Li5InB4 (No. 10) was studied in LDA, where its dimensionless spin-fluctuation-mediated repulsion μₛ equals 0.11.

Within LDA, Cr3Si-type Mo3Si is found to have a dimensionless spin-fluctuation-mediated repulsion μₛ of 0.06.